Simulation summary

F4FeMg (Cmmm, no. 65), (1 0 0) face, 13.4 Å film by GGA-PBEsol -> surface energy 0.52 J/m^2
AgCl (P6_3mc, no. 186), (10-10) face, 7.3 Å film by GGA-PBEsol -> surface energy 0.07 J/m^2
AgCuS (Cmcm, no. 63), (0 1 0) face, 10.1 Å film by SevenNet-l3i5 (machine-learned potential) -> surface energy 0.29 J/m^2
B1 PbS, (0 0 1) face, 12.1 Å film by GGA-PBEsol (remark: doubtful: it includes the strain energy of another functional's geometry) -> surface energy 0.21 J/m^2